Relaxed structures from a DFT study of interstitial H near the interface of Al2O3 on Si(001)

They can include metastable forms and reference structures, such as a clean host or a free molecule. Learned potentials proposed many of the starting structures, and made any amorphous part.

A periodic cell (Al54H5O93Si104, net moment 1 μB), relaxed in HSE06:
256
Lattice="10.8885 0 0 0 10.8885 0 0.0498 0.3116 31.9149" pbc="T T T"
O 1.422 4.229 0.088
O 4.012 7.092 0.131
Si 0.219 5.292 0.546
Si 5.092 5.927 0.538
Si 5.996 10.427 0.508
Si 8.366 2.583 0.554
Si 10.689 0.46 0.683
Si 2.54 3.183 0.728
Si 3.021 8.25 0.734
Si 7.724 8.768 0.668
Si 6.859 1.34 1.845
Si 1.367 6.958 1.826
Si 9.544 4.17 1.892
Si 6.784 6.979 1.856
Si 9.487 9.71 1.893
Si 1.412 1.552 1.989
Si 4.098 4.342 1.989
Si 4.296 9.68 2.008
Si 2.83 0.156 3.247
Si 5.507 2.841 3.157
Si 8.186 5.596 3.174
Si 0.022 8.321 3.183
Si 10.877 2.864 3.339
Si 2.7 5.66 3.321
Si 8.197 0.144 3.355
Si 5.527 8.275 3.384
Si 4.146 1.542 4.604
Si 6.843 4.22 4.553
Si 9.544 6.963 4.567
Si 1.407 9.676 4.561
Si 9.55 1.507 4.696
Si 1.372 4.252 4.652
Si 4.093 6.963 4.682
Si 6.871 9.649 4.711
Si 0.061 0.131 5.969
Si 5.48 0.164 5.993
Si 2.76 2.879 5.971
Si 8.18 2.898 5.988
Si 0.009 5.62 5.976
Si 5.48 5.565 5.954
Si 2.737 8.341 5.989
Si 8.235 8.289 6.017
Si 1.405 1.502 7.335
Si 4.122 4.231 7.327
Si 9.551 4.25 7.344
Si 6.837 6.926 7.338
Si 1.386 6.971 7.342
Si 4.104 9.69 7.347
Si 9.598 9.672 7.343
Si 6.839 1.526 7.356
Si 2.747 0.145 8.713
Si 8.227 0.151 8.685
Si 0.025 2.863 8.687
Si 5.467 2.888 8.698
Si 2.765 5.595 8.676
Si 8.2 5.595 8.713
Si 0.049 8.331 8.712
Si 5.476 8.311 8.686
Si 4.113 1.516 10.039
Si 1.396 4.233 10.026
Si 9.561 6.987 10.047
Si 6.86 9.677 10.033
Si 9.565 1.501 10.086
Si 6.842 4.229 10.062
Si 4.122 6.943 10.058
Si 1.389 9.679 10.097
Si 5.516 0.183 11.362
Si 2.735 2.852 11.385
Si 8.168 2.853 11.43
Si 0.039 5.617 11.36
Si 5.522 5.613 11.424
Si 2.755 8.295 11.419
Si 8.21 8.333 11.425
Si 0.022 0.135 11.482
Si 4.159 4.178 12.686
Si 9.532 4.29 12.687
Si 4.176 9.691 12.668
Si 1.395 1.523 12.811
Si 6.825 1.486 12.837
Si 1.372 6.931 12.778
Si 6.889 6.98 12.816
Si 9.516 9.669 12.866
Si 2.825 5.528 13.994
Si 10.828 2.948 14.05
Si 5.535 8.432 14.086
Si 2.845 10.989 14.058
Si 5.439 2.865 14.165
Si 8.231 5.566 14.168
Si 10.871 8.246 14.181
Si 8.152 0.152 14.273
Si 4.158 6.981 15.24
Si 1.455 4.18 15.336
Si 1.426 9.665 15.363
Si 9.495 1.667 15.519
Si 6.821 4.207 15.52
Si 4.099 1.466 15.55
Si 6.773 9.687 15.708
Si 9.496 6.766 15.811
Si 0.461 0.608 16.4
Si 2.159 2.278 16.557
Si 5.668 5.905 16.641
Si 2.713 8.166 16.608
H 9.139 5.557 16.776
Si 0.621 5.81 16.761
Si 7.951 2.747 17.033
Si 7.936 8.094 17.045
Si 5.606 0.438 17.083
O 1.646 7.025 17.161
O 6.768 6.947 17.318
O 6.975 1.39 17.492
H 4.866 5.33 17.739
H 0.154 0.322 17.831
O 3.624 8.743 17.794
O 2.19 2.363 18.218
O 0.509 5.058 18.207
O 8.493 8.76 18.4
O 8.267 3.346 18.473
O 5.214 0.388 18.72
Al 1.626 0.861 19.286
Al 1.096 3.63 19.256
O 1.506 10.04 19.289
Al 7.041 0.903 19.396
Al 3.736 8.291 19.456
O 8.795 0.613 19.599
O 2.53 4.667 19.626
O 5.423 7.619 19.645
O 0.361 2.059 19.684
O 5.448 4.706 19.83
Al 1.186 6.05 19.765
O 7.936 5.623 19.863
Al 8.649 9.641 19.935
O 2.26 7.486 20
Al 7.625 3.785 20.144
Al 6.278 6.169 20.054
O 10.709 7.205 20.098
O 6.585 2.295 20.319
O 6.916 10.184 20.32
Al 4.466 0.236 20.406
Al 0.866 8.786 20.356
O 2.919 1.074 20.493
Al 9.843 1.609 20.623
Al 3.941 4.432 20.593
O 0.294 4.676 20.57
Al 9.135 6.64 20.704
O 4.292 9.433 20.688
O 10.177 9.626 20.805
Al 6.023 8.745 20.971
O 8.088 8.114 21.085
O 9.074 3.136 21.151
O 4.159 3.038 21.643
O 6.139 6.598 21.807
O 5.237 0.739 21.931
O 10.623 0.93 22.036
O 3.438 5.498 22.02
Al 2.839 1.905 22.059
Al 5.872 2.499 22.074
O 6.947 4.053 22.058
Al 10.453 4.445 22.139
O 1.385 9.205 22.113
O 9.105 5.697 22.231
O 1.556 3.113 22.383
Al 10.653 10.036 22.516
O 6.224 9.142 22.736
Al 4.682 6.469 22.766
O 7.383 1.671 22.911
Al 8.22 8.443 22.887
Al 6.68 10.934 22.911
Al 8.346 3.121 22.959
Al 2.196 4.644 22.978
O 0.742 5.606 23.048
Al 7.241 5.575 23.1
O 10.009 8.303 23.181
O 2.186 0.882 23.318
O 3.999 7.968 23.257
O 8.36 10.214 23.254
O 10.092 3.171 23.424
Al 2.44 8.766 23.407
Al 0.45 1.81 23.494
Al 10.921 6.99 23.942
O 5.312 2.734 23.978
O 5.507 5.57 24.003
O 7.672 7.151 23.96
O 10.76 10.821 24.24
O 7.984 4.352 24.302
Al 4.992 9.18 24.277
O 3.005 4.147 24.445
O 5.744 10.828 24.498
O 1.482 7.837 24.572
Al 4.77 4.205 24.713
O 3.211 9.752 24.72
Al 9.148 10.478 24.836
Al 2.155 0.441 25.076
Al 5.095 1.423 25.092
O 1.063 2.056 25.28
O 10.285 6.148 25.355
Al 8.894 5.067 25.588
Al 7.413 7.683 25.647
O 5.724 8.294 25.644
O 3.461 1.567 25.676
O 8.572 9.042 25.697
Al 2.348 3.141 25.847
O 8.555 0.592 26.19
Al 2.018 8.441 26.193
O 7.747 6.103 26.44
O 1.456 10.225 26.439
O 4.521 4.343 26.488
O 5.886 2.006 26.574
O 1.87 4.885 26.609
O 9.886 4.226 26.811
O 3.487 7.436 26.754
Al 0.295 5.749 26.92
Al 3.428 5.704 27.064
Al 7.368 1.365 27.189
O 0.817 7.523 27.179
Al 5.209 8.115 27.418
Al 8.243 9.759 27.354
O 2.78 2.873 27.716
Al 4.753 2.867 27.691
O 7.265 8.29 27.667
Al 0.43 10.864 27.748
O 9.954 9.73 27.943
Al 9.686 2.986 27.996
O 7.978 2.65 28.175
Al 7.636 6.592 28.164
O 7.072 10.885 28.23
O 10.634 1.528 28.329
O 5.674 6.544 28.259
O 4.709 9.425 28.384
O 9.451 6.898 28.535
Al 10.656 8.142 28.473
O 0.521 5.238 28.684
O 4.454 1.356 28.795
Al 1.922 4.204 28.79
O 3.344 5.275 28.836
O 1.813 10.956 28.942
Al 2.725 1.552 28.953
O 5.628 3.782 28.963
Al 5.473 10.75 29.133
O 7.98 5.231 29.288
Al 5.023 5.404 29.418
Al 7.312 3.642 29.533
Al 9.829 5.419 29.622
O 9.912 3.518 29.681
O 1.663 2.723 29.857
O 0.568 8.615 29.87
Al 10.879 2.094 30.17
Al 1.406 9.961 30.384
O 5.712 10.904 30.853
O 0.41 0.461 31.04
O 5.52 5.578 31.039
O 7.544 3.175 31.16
O 10.296 6.011 31.178
H 8.196 8.698 31.203
O 2.599 9.613 31.527
H 3.381 2.854 31.558
O 9.787 2.001 31.892

A periodic cell (Al108H9O186Si208, charge +1), relaxed in HSE06:
511
Lattice="10.8885 10.8885 0 -10.8885 10.8885 0 0.0498 0.3116 31.9149" pbc="T T T"
O 1.436 4.235 0.062
O -6.869 7.085 0.123
O 4.022 7.083 0.123
O 1.434 15.119 0.074
Si 0.226 5.288 0.539
Si -5.791 5.92 0.537
Si 5.095 5.914 0.539
Si -4.892 10.428 0.499
Si 5.999 10.423 0.508
Si 0.225 16.175 0.544
Si -2.519 2.58 0.552
Si -2.528 13.469 0.551
Si -0.199 0.446 0.685
Si 2.545 3.182 0.721
Si -7.865 8.245 0.716
Si 3.027 8.241 0.721
Si -3.164 8.769 0.657
Si 7.726 8.765 0.661
Si -0.203 11.345 0.692
Si 2.546 14.067 0.723
Si -4.098 6.976 1.845
Si 1.371 6.954 1.815
Si 6.79 6.972 1.846
Si -4.022 12.222 1.843
Si 6.871 12.222 1.841
Si 1.371 17.844 1.814
Si -1.332 4.163 1.886
Si -1.404 9.706 1.892
Si 9.487 9.702 1.893
Si -1.339 15.053 1.886
Si 1.415 1.547 1.98
Si 4.096 4.338 1.991
Si -6.59 9.668 1.996
Si 4.299 9.665 2.001
Si 1.415 12.437 1.986
Si 4.1 15.227 1.985
Si -2.695 5.591 3.169
Si 0.027 8.315 3.178
Si -8.052 11.036 3.241
Si 2.837 11.035 3.242
Si -5.377 13.723 3.156
Si 5.514 13.722 3.153
Si -2.697 16.48 3.172
Si 0.028 19.202 3.181
Si -0.005 2.855 3.337
Si 2.7 5.657 3.32
Si -0.008 13.746 3.337
Si 2.702 16.545 3.315
Si -5.358 8.266 3.377
Si 5.532 8.263 3.379
Si -2.689 11.028 3.357
Si 8.202 11.026 3.357
Si -4.036 4.211 4.545
Si -4.037 15.1 4.548
Si 1.377 4.244 4.649
Si -1.336 6.955 4.561
Si -9.473 9.667 4.557
Si 1.415 9.667 4.555
Si -6.736 12.421 4.6
Si 4.155 12.421 4.597
Si 1.377 15.134 4.646
Si -1.336 17.844 4.564
Si -1.33 1.497 4.694
Si -6.79 6.954 4.678
Si 4.1 6.954 4.681
Si -4.014 9.639 4.706
Si 6.876 9.638 4.707
Si -1.331 12.387 4.694
Si -5.399 5.554 5.95
Si 0.07 0.119 5.969
Si -2.702 2.889 5.987
Si 2.769 2.87 5.967
Si 0.017 5.612 5.975
Si 5.491 5.556 5.953
Si -8.145 8.33 5.989
Si -2.646 8.28 6.012
Si 2.745 8.334 5.988
Si -5.402 11.044 5.991
Si 0.072 11.009 5.966
Si 5.486 11.044 5.99
Si -2.701 13.779 5.988
Si 2.769 13.758 5.963
Si 0.018 16.5 5.976
Si -2.645 19.169 6.014
Si 1.415 1.492 7.329
Si -1.33 4.242 7.339
Si 4.133 4.219 7.323
Si -4.041 6.915 7.329
Si 6.849 6.917 7.334
Si 1.396 6.961 7.34
Si -6.774 9.679 7.342
Si -1.279 9.661 7.336
Si 4.113 9.682 7.343
Si 1.417 12.382 7.327
Si -1.327 15.13 7.341
Si 4.132 15.106 7.321
Si 1.395 17.846 7.345
Si -1.281 20.548 7.342
Si -4.04 12.403 7.354
Si 6.847 12.402 7.355
Si 0.037 2.856 8.681
Si -2.68 5.585 8.711
Si 2.781 5.586 8.677
Si -5.4 8.299 8.68
Si 0.057 8.32 8.71
Si 5.488 8.303 8.683
Si -8.131 11.022 8.708
Si -2.647 11.028 8.684
Si 2.757 11.027 8.71
Si 8.235 11.026 8.689
Si 0.041 13.744 8.682
Si -5.41 13.766 8.698
Si 5.474 13.764 8.7
Si -2.676 16.475 8.714
Si 2.779 16.466 8.68
Si 0.054 19.205 8.715
Si 1.412 4.22 10.02
Si -1.319 6.973 10.043
Si -4.01 9.656 10.027
Si 6.869 9.659 10.039
Si -6.76 12.386 10.03
Si 4.124 12.389 10.041
Si 1.412 15.102 10.031
Si -1.311 1.497 10.077
Si -4.04 4.221 10.058
Si -6.747 6.928 10.054
Si 4.142 6.934 10.057
Si -9.487 9.665 10.087
Si 1.399 9.671 10.087
Si -1.306 12.385 10.078
Si -4.034 15.11 10.059
Si -1.32 17.862 10.056
Si -2.711 2.846 11.425
Si -5.351 5.601 11.435
Si 0.052 5.603 11.355
Si -8.117 8.279 11.408
Si -2.669 8.31 11.434
Si 2.771 8.29 11.408
Si 8.209 8.31 11.445
Si -5.353 11.054 11.353
Si 5.524 11.055 11.37
Si -8.135 13.725 11.377
Si -2.698 13.74 11.425
Si 2.75 13.719 11.399
Si -5.344 16.495 11.432
Si 0.057 16.491 11.363
Si 0.034 0.127 11.466
Si 0.037 11.019 11.474
Si -1.343 4.276 12.681
Si -6.684 9.663 12.652
Si 4.184 9.673 12.676
Si -6.708 15.05 12.674
Si 4.168 15.059 12.692
Si -1.338 15.17 12.693
Si 1.39 6.926 12.759
Si -3.98 6.954 12.843
Si -1.36 9.671 12.843
Si 9.524 9.677 12.843
Si -9.472 12.389 12.795
Si -4.038 12.362 12.815
Si 1.412 12.382 12.827
Si 6.834 12.371 12.831
Si 1.394 17.811 12.772
Si -3.988 17.841 12.862
Si -0.053 2.916 14.029
Si 2.838 5.511 13.971
Si -8.007 10.966 14.033
Si -0.044 13.821 14.048
Si 2.835 16.402 14.009
Si -5.349 8.41 14.104
Si 5.514 8.408 14.117
Si 2.862 10.955 14.09
Si -5.402 13.752 14.148
Si -0.006 19.153 14.146
Si -2.61 5.546 14.203
Si 0.006 8.265 14.151
Si 5.457 13.752 14.17
Si -2.595 16.446 14.219
Si -2.727 11.029 14.266
Si 8.149 11.029 14.267
Si 1.46 4.165 15.298
Si 4.15 6.925 15.267
Si -6.714 6.953 15.266
Si -9.428 9.646 15.331
Si 1.439 15.077 15.349
Si 1.446 9.62 15.404
Si -1.391 1.647 15.511
Si -6.732 12.332 15.508
Si -1.373 12.524 15.507
Si -4.017 15.063 15.533
Si 6.847 15.084 15.536
Si -1.288 6.923 15.64
Si 4.106 12.361 15.554
Si -4.111 9.688 15.713
Si 6.763 9.688 15.71
Si -1.283 17.83 15.669
Si -10.404 11.478 16.348
Si 0.477 11.475 16.411
Si -8.692 13.128 16.446
Si 5.725 5.881 16.636
Si 2.653 8.036 16.649
Si 2.161 13.181 16.551
Si 2.687 19.013 16.6
Si 0.489 5.73 16.704
Si -5.165 5.909 16.662
Si 0.524 16.697 16.746
Si -2.89 8.106 17.002
Si -2.894 13.584 17.048
Si 7.972 13.618 17.047
Si -2.909 18.998 17.008
Si -5.274 11.327 17.112
Si 5.604 11.336 17.095
O 1.58 17.905 17.135
O -4.018 6.934 17.31
O 1.567 6.888 17.265
O -4.032 17.808 17.265
O -3.891 12.251 17.535
O 6.981 12.277 17.509
H 4.964 5.314 17.764
O 3.579 8.61 17.82
O -7.313 8.723 17.793
H -10.669 11.243 17.804
H 0.134 11.225 17.838
H 4.955 16.238 17.788
O -8.661 13.209 18.131
O 0.341 4.922 18.152
O 2.199 13.298 18.213
O 0.441 15.952 18.203
O -2.24 8.747 18.351
O 8.528 8.769 18.371
O -2.577 3.338 18.478
O -2.516 14.206 18.466
O -5.706 11.298 18.743
O 5.197 11.293 18.729
H -0.8 7.859 18.794
Al 1.167 3.547 18.96
O 1.611 10.124 19.235
Al -9.322 11.729 19.245
O -9.428 10.031 19.291
Al 1.673 11.834 19.265
Al 1.051 14.549 19.251
Al -3.861 11.748 19.449
Al 7.048 11.803 19.403
O -0.315 7.406 19.515
Al -7.205 8.281 19.45
Al 3.741 8.258 19.489
O 0.358 2.134 19.643
Al 1.096 6.136 19.551
O 8.811 11.524 19.604
O 2.484 15.579 19.64
O 2.306 4.696 19.657
O -5.515 7.614 19.668
O 5.43 7.608 19.655
O -2.103 11.458 19.681
O 0.357 12.96 19.675
O -5.682 15.67 19.814
Al 1.133 16.951 19.76
O -2.956 5.593 19.88
Al 8.65 9.644 19.907
O 5.413 15.633 19.851
O -3.018 16.462 19.863
O 2.175 7.532 20.027
Al -2.212 9.566 19.975
O 2.208 18.382 20.011
Al -4.603 6.182 20.094
Al -3.155 14.626 20.135
Al -4.683 17 20.09
O -0.232 18.099 20.094
Al -3.226 3.788 20.156
O -3.961 10.07 20.251
O 6.928 10.181 20.284
O -4.293 13.223 20.274
O 6.615 13.206 20.318
Al 0.999 8.964 20.362
Al 4.452 11.132 20.416
Al -6.525 11.176 20.405
Al 0.826 19.67 20.369
O -8.076 12.011 20.49
O 2.92 11.999 20.52
Al -1.04 1.649 20.622
Al 3.766 4.483 20.634
Al -1.023 12.473 20.638
Al 3.909 15.347 20.601
O 0.234 15.585 20.562
O -0.069 5.382 20.683
Al -1.616 6.428 20.726
O 4.293 9.432 20.687
O -6.681 9.472 20.656
Al -1.795 17.493 20.697
O -0.624 9.617 20.798
O -0.742 20.511 20.808
Al 6.051 8.743 20.954
Al -4.991 8.783 20.966
O -2.613 8.025 21.071
O -2.828 18.985 21.072
O -1.737 3.199 21.162
O -1.786 13.997 21.174
O -6.826 13.949 21.638
O 4.153 13.95 21.656
O -4.74 6.637 21.826
O 6.128 6.582 21.827
O -5.603 11.637 21.838
O 5.273 11.637 21.91
O -0.292 0.941 22.037
O 3.385 5.588 22.035
O -0.229 11.818 22.043
Al -8.291 12.974 21.977
Al -5.053 13.409 22.038
O -3.954 14.937 22.04
O 3.432 16.414 22.027
O 1.425 3.446 22.068
O 1.443 9.279 22.135
Al 2.806 12.85 22.073
Al 5.879 13.41 22.075
O 6.952 14.947 22.067
O 1.347 20.125 22.126
Al -0.366 4.461 22.194
Al -0.417 15.323 22.164
O -1.804 16.56 22.227
O -1.86 5.651 22.363
O 1.521 14.061 22.367
Al -0.215 10.05 22.541
Al -0.302 20.92 22.511
O -4.733 9.177 22.694
O 6.235 9.152 22.722
Al -6.198 6.475 22.782
Al 4.676 6.495 22.789
Al -2.59 8.383 22.846
Al 8.191 8.425 22.88
Al -4.206 10.937 22.884
Al 6.698 10.956 22.892
O -3.505 12.555 22.888
O 7.42 12.576 22.896
Al -2.535 3.167 22.985
Al 2.16 4.752 23.004
Al -2.555 14.007 22.968
Al 2.196 15.567 22.99
Al -3.627 5.587 23.125
Al -3.67 16.447 23.103
O 0.736 16.523 23.056
O 0.708 5.651 23.198
O -0.818 8.321 23.203
O -2.533 10.172 23.205
O 8.368 10.207 23.225
O -0.904 19.19 23.191
O -6.914 7.956 23.281
O 4.008 7.995 23.286
O 2.177 11.832 23.348
O -8.853 12.04 23.335
Al -8.461 8.78 23.394
O -0.789 3.151 23.488
Al 2.465 8.812 23.451
Al 0.426 12.688 23.547
O -0.809 14.054 23.456
Al 0.264 1.69 23.659
O -5.587 13.623 23.938
O -3.235 7.191 23.968
O 5.327 13.625 23.974
O -5.424 16.44 24.009
O 5.514 16.46 24.011
Al 0.024 17.894 23.961
O -3.244 18.027 23.963
Al 0.036 7.039 24.053
Al -5.906 9.221 24.235
O -0.174 10.859 24.249
Al 5.012 9.212 24.284
O -2.928 15.234 24.304
O -0.206 21.732 24.254
O 2.945 4.064 24.392
O -2.932 4.337 24.358
O 3.012 15.029 24.432
O -7.662 9.915 24.524
O 5.792 10.848 24.495
O -5.116 10.853 24.481
O 1.498 7.902 24.624
O 1.472 18.769 24.591
O 3.262 9.832 24.701
Al -6.178 15.067 24.691
Al 4.774 15.093 24.716
Al -1.791 10.494 24.816
Al 9.074 10.468 24.844
Al -8.701 11.376 25.068
Al 2.201 11.369 25.105
Al -5.789 12.327 25.071
Al 5.121 12.323 25.099
O 1.074 12.953 25.32
O 1.003 2.003 25.422
O -0.654 6.212 25.436
O -0.622 17.036 25.356
Al -2.024 5.087 25.625
Al -3.511 7.712 25.648
O -5.203 8.335 25.638
Al -2.013 15.951 25.589
Al 7.39 7.668 25.654
O 5.712 8.302 25.651
O 8.536 9.035 25.698
O -2.345 9.066 25.695
O -7.423 12.497 25.677
O 3.492 12.494 25.705
Al 2.292 3.159 25.875
Al 2.351 14.065 25.866
O -2.356 11.505 26.171
O 8.531 11.479 26.195
Al 1.949 19.286 26.249
Al 2.012 8.449 26.264
O -3.192 6.122 26.442
O -9.403 10.199 26.408
O 1.476 10.24 26.441
O -3.157 16.984 26.448
O 1.839 4.925 26.541
O -6.433 15.223 26.465
O 4.491 15.229 26.49
O -5.013 12.92 26.556
O 5.894 12.909 26.585
O 1.86 15.801 26.567
O -1.019 4.239 26.834
O 3.479 7.439 26.778
O -1.017 15.11 26.81
O 3.45 18.336 26.761
Al 0.274 16.605 26.923
Al 0.275 5.757 26.959
Al 3.381 5.702 27.07
Al 3.405 16.597 27.075
O 0.819 7.534 27.23
Al -3.539 12.269 27.178
Al 7.361 12.257 27.212
O 0.765 18.383 27.205
Al -5.705 8.131 27.415
Al 5.199 8.112 27.429
Al -2.661 9.773 27.351
Al 8.225 9.753 27.364
O -3.639 8.301 27.669
O 7.252 8.283 27.676
Al -10.459 10.87 27.71
Al 0.422 10.872 27.743
O -8.158 13.785 27.741
Al -6.169 13.755 27.672
O 2.75 13.782 27.744
Al 4.732 13.751 27.69
O -0.946 9.737 27.934
O -0.936 20.615 27.918
Al -1.206 2.983 28.006
Al -1.213 13.872 28.004
Al -3.274 6.599 28.165
O -3.838 10.897 28.214
O 7.061 10.881 28.239
O -2.922 13.538 28.177
O 7.974 13.538 28.195
Al -3.272 17.471 28.177
O -0.27 1.516 28.338
O 5.664 6.541 28.267
O -5.245 6.556 28.255
O -0.264 12.415 28.336
O -6.202 9.436 28.386
O 4.695 9.428 28.384
O -1.442 6.882 28.521
Al -0.261 8.152 28.498
Al -0.271 19.026 28.497
O -1.468 17.781 28.564
O 0.531 5.225 28.703
O 0.507 16.101 28.683
O 3.323 5.273 28.845
O -6.46 12.246 28.77
O 4.435 12.242 28.789
O 3.32 16.173 28.849
Al 1.915 4.189 28.897
O -9.091 10.941 28.92
O 1.799 10.948 28.945
O -5.284 14.666 28.945
Al 1.912 15.085 28.862
Al -8.187 12.43 28.951
Al 2.707 12.436 28.963
O 5.608 14.675 28.959
Al -5.431 10.759 29.128
Al 5.457 10.75 29.14
O -2.925 5.235 29.29
O -2.928 16.104 29.293
Al 5.009 5.397 29.419
Al 5.006 16.299 29.418
Al -3.603 14.519 29.534
Al 7.29 14.537 29.54
Al -1.072 5.41 29.627
Al -1.08 16.294 29.633
O -0.973 3.515 29.689
O -0.988 14.399 29.69
O 1.652 2.687 29.901
O 0.517 8.623 29.906
O 1.65 13.593 29.891
O 0.547 19.493 29.882
Al -0.034 2.07 30.182
Al -0.03 12.971 30.185
Al -9.49 9.95 30.374
Al 1.392 9.957 30.393
O -5.182 10.921 30.845
O 5.704 10.91 30.855
O -10.486 11.327 31.04
O 0.405 11.342 31.05
O -5.377 16.441 31.04
O 5.521 16.457 31.035
O -0.599 6.007 31.178
H -2.686 8.701 31.194
H 8.201 8.699 31.196
O -3.358 14.047 31.158
O 7.543 14.064 31.161
O -0.594 16.89 31.179
O -8.28 9.602 31.5
O 2.609 9.599 31.507
H 3.394 13.741 31.557
H -7.488 13.75 31.557
O -1.103 1.987 31.886
O -1.105 12.884 31.893
